Task: estimate the r2SCAN meta-GGA result for FeCo5Ir6 (P2/m).
Answer: electronic density of states at the Fermi level N(EF) 0.78 per eV per atom

Q: What does r2SCAN meta-GGA give for rhodium triarsenide (Im-3)?
A: The electronic density of states at the Fermi level N(EF) is 0.007 per eV per atom.

Q: What does r2SCAN meta-GGA give for NbFeNi2 (I4/mmm)?
A: The electronic density of states at the Fermi level N(EF) is 0.61 per eV per atom.

Task: estimate the r2SCAN meta-GGA result for MgAg8Ga6 (R-3).
Answer: electronic density of states at the Fermi level N(EF) 0.31 per eV per atom

Q: What does r2SCAN meta-GGA give for Ta8W2Mo (C2/m)?
A: The electronic density of states at the Fermi level N(EF) is 0.83 per eV per atom.

Task: estimate the r2SCAN meta-GGA result for La8RuIr5 (I-4).
Answer: electronic density of states at the Fermi level N(EF) 0.60 per eV per atom

Q: What does r2SCAN meta-GGA give for Ga13Al3 (P1)?
A: The electronic density of states at the Fermi level N(EF) is 0.33 per eV per atom.

Task: estimate the r2SCAN meta-GGA result for La3Sc2Mg3 (Immm).
Answer: electronic density of states at the Fermi level N(EF) 1.10 per eV per atom

Task: estimate the r2SCAN meta-GGA result for Ag5PTe2S4 (Amm2).
Answer: electronic density of states at the Fermi level N(EF) 0.047 per eV per atom

Task: estimate the r2SCAN meta-GGA result for V2Mn4Ga3C3 (C2/c).
Answer: electronic density of states at the Fermi level N(EF) 0.46 per eV per atom

Q: What does r2SCAN meta-GGA give for Mg2ScTi3S8 (R-3m)?
A: The electronic density of states at the Fermi level N(EF) is 0.18 per eV per atom.

Task: estimate the r2SCAN meta-GGA result for Y3Co2Cu (P4/mmm).
Answer: electronic density of states at the Fermi level N(EF) 0.51 per eV per atom

Q: What does r2SCAN meta-GGA give for ScCo2IrB (P4/mmm)?
A: The electronic density of states at the Fermi level N(EF) is 0.32 per eV per atom.

Q: What does r2SCAN meta-GGA give for YCm4N5 (I4/m)?
A: The electronic density of states at the Fermi level N(EF) is 0.079 per eV per atom.

Q: What does r2SCAN meta-GGA give for Y4Co3 (P-3)?
A: The electronic density of states at the Fermi level N(EF) is 0.48 per eV per atom.

Q: What does r2SCAN meta-GGA give for CaY2Au2 (P4/mbm)?
A: The electronic density of states at the Fermi level N(EF) is 0.97 per eV per atom.

Q: What does r2SCAN meta-GGA give for La6Pt2In (C2/m)?
A: The electronic density of states at the Fermi level N(EF) is 0.84 per eV per atom.

Q: What does r2SCAN meta-GGA give for ScPd4Sb (C2/m)?
A: The electronic density of states at the Fermi level N(EF) is 0.37 per eV per atom.

Task: estimate the r2SCAN meta-GGA result for SrHfZr2N4 (R3m).
Answer: electronic density of states at the Fermi level N(EF) 0.21 per eV per atom

Task: estimate the r2SCAN meta-GGA result for Sc4ZrNi2Bi (I4/mcm).
Answer: electronic density of states at the Fermi level N(EF) 0.77 per eV per atom

Q: What does r2SCAN meta-GGA give for EuIn (P4/mmm)?
A: The electronic density of states at the Fermi level N(EF) is 0.90 per eV per atom.

Q: What does r2SCAN meta-GGA give for CoP4 (P21/c)?
A: The electronic density of states at the Fermi level N(EF) is 0.056 per eV per atom.

Task: estimate the r2SCAN meta-GGA result for VMo2Si (P4_2/mmc).
Answer: electronic density of states at the Fermi level N(EF) 0.49 per eV per atom

Q: What does r2SCAN meta-GGA give for Sc4SnN3 (P6_3/mmc)?
A: The electronic density of states at the Fermi level N(EF) is 0.17 per eV per atom.

Q: What does r2SCAN meta-GGA give for Ru2HfGa (Fm-3m)?
A: The electronic density of states at the Fermi level N(EF) is 0.88 per eV per atom.

Task: estimate the r2SCAN meta-GGA result for In3AsS2 (Immm).
Answer: electronic density of states at the Fermi level N(EF) 0.25 per eV per atom

Q: What does r²SCAN+rVV10 give for Ca5Sb3 (P6_3/mcm)?
A: The electronic density of states at the Fermi level N(EF) is 0.093 per eV per atom.

Task: estimate the r2SCAN meta-GGA result for NdRhSi2 (Cmcm).
Answer: electronic density of states at the Fermi level N(EF) 0.44 per eV per atom

Q: What does r2SCAN meta-GGA give for Pd4AuSb (C2/m)?
A: The electronic density of states at the Fermi level N(EF) is 0.45 per eV per atom.

Q: What does r2SCAN meta-GGA give for CaPtAl5 (P4/mmm)?
A: The electronic density of states at the Fermi level N(EF) is 0.24 per eV per atom.

Task: estimate the r2SCAN meta-GGA result for Ni14GaAl (P4/mmm).
Answer: electronic density of states at the Fermi level N(EF) 1.08 per eV per atom

Task: estimate the r2SCAN meta-GGA result for Mg3Au7 (C2/m).
Answer: electronic density of states at the Fermi level N(EF) 0.27 per eV per atom